Computed values

α-cristobalite SiO2(101) with 4.9 single silanols per nm², band of the wag of CH2 bonded to C and N (mixed with the umbrella of CH3 bonded to C; 3 modes per cell) at the reacting site after the step O-H* + Hf(NEtMe)4 → O-Hf(NEtMe)3* + HNEtMe, 1.6 nm² cell by r2SCAN+rVV10 (remark: such values missed their lab check in r2SCAN+rVV10; the product may have lower forms) -> harmonic wavenumber of the lowest mode in the band 1370 cm-1, harmonic vibrational frequency of the band's highest mode 1380 cm-1
an O vacancy holding one H in amorphous In-Ga oxide (In:Ga = 3:1), mean over sites, Fermi level at the conduction band minimum, against ½O2 and ½H2 by HISS (remark: a learned potential made the glass; not checked against measurements; some of its traps are shallow in r2SCAN, and may ionise in a larger cell) -> defect formation energy, q = -1 4.93 eV